PET-OMAD-S (machine-learned potential) gives Al5P2As2Sb in I-4m2, tetragonal an elastic constant C44 of 46.02 GPa.
PBEsol predicts that SnPbS2 in R-3m, rhombohedral has an elastic constant C44 of 52.28 GPa.